## xenotime-type ScPO$_4$, -1% biaxial strain in the (001) plane
PBEsol results
directional harmonic mean hole mass ⟨1/m$_h$*⟩⁻¹: 2.255 mₑ
E(ε) − E(0): 1.995 meV per atom
average of the two in-plane principal stresses (tension taken as positive): -2.824 GPa

## rhombohedral MgZnHf$_2$O$_6$ (magnesium zinc hafnium oxide) (R3), -1.6% biaxial strain in the (0001) plane
PBEsol results
remark: doubtful
directional harmonic mean hole mass ⟨1/m$_h$*⟩⁻¹: 2.210 mₑ

## monoclinic Ga$_2$BP$_3$ (Cc)
PBE results
directional harmonic mean hole mass ⟨1/m$_h$*⟩⁻¹: 0.284 mₑ

## trigonal GaAl$_2$P$_2$As (P3m1), -3% biaxial strain in the (10-10) plane
PBE results
directional harmonic mean hole mass ⟨1/m$_h$*⟩⁻¹: 0.215 mₑ
E(ε) − E(0): 20.16 meV per atom
average of the two in-plane principal stresses (tension taken as positive): -5.044 GPa

## rhombohedral TaLi$_2$SbO$_6$ (R$\bar{3}$)
LDA+U results
directional harmonic mean hole mass ⟨1/m$_h$*⟩⁻¹: 1.944 mₑ

## orthorhombic ordered Hf$_{0.25}$Ti$_{0.75}$O$_2$ (Cmmm), -1.5% biaxial strain in the (100) plane
PBE+U results
directional harmonic mean hole mass ⟨1/m$_h$*⟩⁻¹: 2.162 mₑ

## cubic TaKO$_3$, +2.4% biaxial strain in the (111) plane, other dimensions held
revPBE results
remark: doubtful
directional harmonic mean hole mass ⟨1/m$_h$*⟩⁻¹: 1.548 mₑ

## NaLiIn2Se4 (C2221)
PBEsol results
directional harmonic mean hole mass ⟨1/m$_h$*⟩⁻¹: 0.570 mₑ

## trigonal ordered MoSe$_{0.5}$Te$_{1.5}$ (P3m1), -2.25% biaxial strain in the (0001) plane, other dimensions held
PBE+D3(BJ) results
remark: doubtful
directional harmonic mean hole mass ⟨1/m$_h$*⟩⁻¹: 0.634 mₑ
E(ε) − E(0): 14.11 meV per atom

## orthorhombic GeSi$_2$N$_4$ (Imma), -0.8% biaxial strain in the (001) plane
PBEsol results
directional harmonic mean hole mass ⟨1/m$_h$*⟩⁻¹: 0.698 mₑ
E(ε) − E(0): 2.012 meV per atom
average of the two in-plane principal stresses (tension taken as positive): -4.412 GPa

## Al5P2As2Sb (R3m)
PBE+D3(BJ) results
directional harmonic mean hole mass ⟨1/m$_h$*⟩⁻¹: 0.298 mₑ

## rhombohedral ScYO$_3$ (scandium yttrium oxide) (R$\bar{3}$c), at 2.5 GPa
PBE results
directional harmonic mean hole mass ⟨1/m$_h$*⟩⁻¹: 0.828 mₑ